Computed values

r²SCAN+rVV10 run on ScIn3GaN5 (space group R3m, rhombohedral), (11-20) surface plane, film thickness 5.2 Å finished: ionisation energy = 4.87 eV
DFT (PBEsol) run on Ti2AlO5 (space group Cmcm, orthorhombic) (remark: without LO-TO splitting) finished: highest-frequency Γ mode without LO–TO splitting = 784 cm^-1
DFT-LDA run on Cu2NiAlTe4 (space group I-42m) (remark: doubtful: it includes the strain energy of another functional's geometry) finished: alloy formation enthalpy from the I-42m parent compounds Cu3AlTe4 and Ni3AlTe4 = 7.411 meV per atom
r2SCAN meta-GGA run on Au5Ga2SnPb (space group Cm, monoclinic) finished: bulk modulus = 83 GPa